Computed values

Formula & Symmetry & System & Theory & Remark & Result \\
\hline
LaKSiS4 & P21/m, No. 11 & +2.4% biaxial strain in (001), no Poisson relaxation & PET-OMat-S (machine-learned potential) & - & energy relative to the unstrained cell 5.717 meV/atom; mean in-plane stress, positive in tension 1.335 GPa \\
PZT 50/50 & Pmm2, No. 25 & - & r²SCAN+rVV10 & doubtful & electron effective mass 1.10 electron masses \\